Simulation summary

crystal	case	theory	remark	lower end of the estimated range of log10 of the TiN(100) versus SiO2 uptake-rate ratio at 250 °C	lower end of the estimated range of log10 of the TiN(100) versus SiO2 uptake-rate ratio at 350 °C	upper bound on log10(r_TiN(100)/r_SiO2) at 250 °C	upper bound on log10(r_TiN(100)/r_SiO2) at 350 °C
bare TiN(100) versus amorphous SiO2 with 4.1 OH per nm²	initial uptake of tricarbonyl(trimethylenemethane)ruthenium after the inhibitor butanethiol (100 Pa; a layer with a one-molecule gap in each cell wherever it stays), precursor pressure of 10 Pa	transition-state theory on optB88-vdW//r2SCAN+rVV10 (no better than guessing on published processes)	r2SCAN+rVV10 missed its lab check on sticking probabilities; first steps on ideal surfaces, not a film's selectivity; one patch of a glass that a learned potential made; the limits are for a further step that takes 1 s or no time; the reference surface relaxed to a lower form; the slab has a lower form; this approach missed its lab check on selectivity; uptake on TiN(100) is rough	-22.6	-19.0	-20.3	-15.1